Simulation summary

formula; symmetry; case; functional; result
PtSe8Sn2Ta; P3m1; -; r2SCAN; near-Fermi-level density of states (DOS, window half-width ≈ 0.4 eV) 0.192 states/eV per atom
Ge8NbTi3; C222; V_Ti⁰ (site 2 of 2), supercell size: 24 atoms; r2SCAN; near-Fermi-level density of states (DOS, window half-width ≈ 0.4 eV) 0.394 states/eV per atom
Si5Yb3; P31m; Sn_Si (3-fold site), substituted fraction x = 1/15; HSE06; near-Fermi-level density of states (DOS, window half-width ≈ 0.4 eV) 0.348 states/eV per atom
Hf3Zr3CN3; Cm; neutral N vacancy (site 1 of 3), 30-atom cell; r2SCAN; near-Fermi-level density of states (DOS, window half-width ≈ 0.4 eV) 0.497 states/eV per atom
CaZnSi; P63/mmc; Sn substituting for Si, 25% Sn; r2SCAN; near-Fermi-level density of states (DOS, window half-width ≈ 0.4 eV) 0.265 states/eV per atom
MoRu2Si3Zr3; Cm; Nb_Zr (site 1 of 2), substituted fraction x = 1/9; r2SCAN; near-Fermi-level density of states (DOS, window half-width ≈ 0.4 eV) 0.362 states/eV per atom
TiWMoAl9; Fmm2; neutral Al vacancy (next to 8 Al, 2 Mo and 2 W), 36-atom cell; optB88-vdW; near-Fermi-level density of states (DOS, window half-width ≈ 0.4 eV) 0.270 states/eV per atom
In2MgRh; Cmcm; -; optB88-vdW; near-Fermi-level density of states (DOS, window half-width ≈ 0.4 eV) 0.385 states/eV per atom
S3SrY2; P-3m1; -; LDA; near-Fermi-level density of states (DOS, window half-width ≈ 0.4 eV) 0.324 states/eV per atom
Ca2Pd3Sb2; C2/m; neutral Pd vacancy (6-fold site), 28-atom cell; HSE12s; near-Fermi-level density of states (DOS, window half-width ≈ 0.4 eV) 0.338 states/eV per atom
Ba2Bi4CaPd3; P-4m2; V_Bi⁰ (site 3 of 3), supercell size: 30 atoms; r2SCAN; near-Fermi-level density of states (DOS, window half-width ≈ 0.4 eV) 0.462 states/eV per atom
Se4Ti5; I4/m; La_Ti (7-fold site), 6.67% La doping; r2SCAN; near-Fermi-level density of states (DOS, window half-width ≈ 0.4 eV) 0.757 states/eV per atom
L12 AgPt3; -; Zr_Ag, substituted fraction x = 1/8; r2SCAN; near-Fermi-level density of states (DOS, window half-width ≈ 0.4 eV) 0.793 states/eV per atom
MgRhSb; F-43m; In_Mg, substituted fraction x = 1/8; TM; near-Fermi-level density of states (DOS, window half-width ≈ 0.4 eV) 0.569 states/eV per atom
NOTi4; I4_1md; -; PBEsol; near-Fermi-level density of states (DOS, window half-width ≈ 0.4 eV) 0.547 states/eV per atom
Au15Pt; P-6m2; -; WC; near-Fermi-level density of states (DOS, window half-width ≈ 0.4 eV) 0.327 states/eV per atom
Nb5Te4; I4/m; -; HSE06; near-Fermi-level density of states (DOS, window half-width ≈ 0.4 eV) 0.447 states/eV per atom
KAg2; P63/mmc; -; r2SCAN+D3(BJ)-ATM+SOC; near-Fermi-level density of states (DOS, window half-width ≈ 0.4 eV) 0.291 states/eV per atom
Ti2WSi2; P4/mbm; neutral Ti vacancy, 30-atom cell; r2SCAN+SOC; near-Fermi-level density of states (DOS, window half-width ≈ 0.4 eV) 0.436 states/eV per atom
Hf3NZn3; Fd-3m; Pt_Zn (6-fold site), substituted fraction x = 1/12; r2SCAN+D3(BJ); near-Fermi-level density of states (DOS, window half-width ≈ 0.4 eV) 0.530 states/eV per atom
CCo2FeSc; P4/mmm; Ni_Co, substituted fraction x = 1/12; HSE06; "near-Fermi-level density of states (DOS, window half-width ≈ 0.4 eV) 0.211 states/eV per atom; spin polarization P close to the Fermi level -3.61 %; net spin magnetisation per cell 29.05 μ_B; largest single-site spin moment (m_max) 2.475 μ_B"
La2Pt3AgSi4; P-4m2; Ge substituting for Si (site 1 of 3), 12.5% Ge; rVV10; near-Fermi-level density of states (DOS, window half-width ≈ 0.4 eV) 0.462 states/eV per atom
C5Ta2WZr2; C2/m; H_i⁰, supercell size: 30 atoms; HSE06; near-Fermi-level density of states (DOS, window half-width ≈ 0.4 eV) 0.231 states/eV per atom
CaGa2In2; I4/mmm; In_Ga⁰, supercell size: 25 atoms; r2SCAN+D3(BJ)-ATM; near-Fermi-level density of states (DOS, window half-width ≈ 0.4 eV) 0.254 states/eV per atom